| crystal | method | result |
|---|---|---|
| Fm-3m Ag(111)/Fd-3m MgRh2O4(111) junction, lattice match 3 | r²SCAN+rVV10 | smallest cross-interface atomic separation 2.32 angstrom; interfacial dipole 0.779 eV |
| Pnma MoO3(100)/R-3m KDyS2(10-14) junction | r²SCAN+rVV10 | work of separation (WoS) 0.464 J m⁻²; smallest cross-interface atomic separation 2.45 angstrom; interfacial dipole 1.75 eV |